First-principles data

The (11-20) surface of GaAlAsSb (space group R3m) (6.3 Å film) was studied in GGA-PBEsol, where its electron affinity equals 4.9 eV.

Within GGA-PBEsol, a 2D form of Sn3ZnO4 (remark: doubtful) is found to have an electron affinity of 2.5 eV.

Within GGA-PBEsol, NiNaO6I(11-20) (space group P312) (film thickness 7.4 Å) is found to have an electron affinity of 6.3 eV.

GaIn2P2As(010) (space group Cm) (film thickness 8.2 Å) was studied in DFT-LDA, where its electron affinity equals 4.0 eV.